{"formula": "YF3", "sg": "Pmmn", "xc": "mTASK", "electron effective mass [electron masses]": 2.75}
{"formula": "trigonal MnTiHfCa3O9", "sg": "#156", "xc": "mBJ", "remark": "doubtful", "electron effective mass [electron masses]": 1.02}
{"formula": "monoclinic C6H22N2O6P2", "sg": "#14", "xc": "r2SCAN+D3(BJ)", "electron effective mass [electron masses]": 1.53}
{"formula": "monoclinic AgLi5O4", "sg": "#12", "xc": "GGA-PBEsol", "electron effective mass [electron masses]": 0.96}
{"formula": "MgZnPb2P4O16", "sg": "C2/m", "xc": "GGA-PBEsol", "electron effective mass [electron masses]": 0.56}
{"formula": "tetragonal AgRb2Br7", "sg": "#139", "xc": "HSE", "electron effective mass [electron masses]": 0.32}
{"formula": "tetragonal CuKCs4O2Se", "sg": "#123", "xc": "HSE", "electron effective mass [electron masses]": 0.47}
{"formula": "monoclinic Ta2BiGaO8", "sg": "#8", "xc": "mBJ", "remark": "doubtful", "electron effective mass [electron masses]": 4.38}
{"formula": "orthorhombic ordered W0.75Mo0.25S2", "sg": "#44", "case": "under 8 GPa", "xc": "rev-vdW-DF2", "remark": "doubtful", "electron effective mass [electron masses]": 0.45}
{"formula": "monoclinic SnSrP2O8", "sg": "#12", "xc": "GGA-PBEsol", "electron effective mass [electron masses]": 0.64}
{"formula": "orthorhombic AgLuBaS3", "sg": "#63", "case": "+0.5% isotropic strain within the (001) plane", "xc": "GGA-PBEsol", "electron effective mass [electron masses]": 0.65}
{"formula": "triclinic C8H20Cu2I2N4S4", "sg": "#2", "xc": "rVV10", "remark": "doubtful", "electron effective mass [electron masses]": 7.04}